Simulation summary

NaInBr4 [I-4] by r2SCAN+rVV10 → mean electron mass 0.61 m_e
Sc3InY2N6 [P3m1] by BLYP → mean electron mass 0.35 m_e
Ca2Si3GeO10 [P-1] by DFT (PBEsol) → mean electron mass 0.48 m_e
MgSnPAs [Cc] by DFT (PBEsol) → mean electron mass 0.09 m_e
NaLuSb2O6 [R3] by DFT (LDA) → mean electron mass 0.48 m_e
Mn2OSe [I-42d] by DFT (r2SCAN) (remark: not the ground state; doubtful: the gap is so narrow that the bands may be inverted) → mean electron mass 0.06 m_e
CsInO2 [R3m] by DFT (r2SCAN) → mean electron mass 0.32 m_e
SnGe5N8 [Pm] by DFT (PBEsol) → mean electron mass 0.22 m_e
La4Sb2S3 [P-3m1] by HSE06+D3(BJ) → mean electron mass 0.52 m_e
Cd4ZnS5 [I-4m2] by rev-vdW-DF2 → mean electron mass 0.12 m_e
LaTeF [P-6m2] by DFT (PBEsol) → mean electron mass 0.20 m_e
Cs3SO4Cl [P-43m] by vdW-DF2 → mean electron mass 0.42 m_e
Ga4Se2TeS3 [P1] by BEEF-vdW → mean electron mass 0.20 m_e
SrCrF6 [P312] by hybrid DFT (HSE06) (remark: doubtful) → mean electron mass 6.76 m_e
LiScPtSn [F-43m] by MS2 → mean electron mass 1.48 m_e
Li6PO5F [F-43m] by DFT (r2SCAN) → mean electron mass 0.65 m_e
PbGaAlTe4 [P4/nbm] by DFT (r2SCAN) → mean electron mass 0.10 m_e
CaAuO2 [C2/m] by LMBJ → mean electron mass 0.47 m_e
AgCdAlSe3 [Cm] by DFT (r2SCAN) → mean electron mass 0.13 m_e
Zr2Sn2PtS10 [P-3m1] by rVV10 → mean electron mass 0.58 m_e
BaSrC2O6 [Pm] by DFT (PBEsol) (remark: doubtful) → mean electron mass 1.22 m_e
Zn7S2Se3Te2 [R3m] by hybrid DFT (HSE06) → mean electron mass 0.15 m_e
LiAgGa2Te4 [I-42m] by BEEF-vdW (remark: doubtful: the gap is so narrow that the bands may be inverted) → mean electron mass 0.07 m_e
In4GaN5 [R-3m] by DFT (r2SCAN) → mean electron mass 0.10 m_e
Ag2TiSe3 [Imm2] by DFT (r2SCAN) → mean electron mass 1.24 m_e
Cs2AgI [R3m] by DFT (r2SCAN) → mean electron mass 0.39 m_e
HfAuIn [F-43m] by DFT (LDA) → mean electron mass 0.31 m_e
BeCd4SSe4 [Imm2] by DFT (PBEsol) → mean electron mass 0.10 m_e
Be2Br3I [Cm] by r2SCAN+D3(BJ) → mean electron mass 0.56 m_e
Hf4SnS6Se4 [P3m1] by rVV10 → mean electron mass 0.58 m_e
MgCd2F6 [P-31m] by PBEsol+U → mean electron mass 0.47 m_e
Sc2InYN4 [R3m] by vdW-DF-cx → mean electron mass 0.41 m_e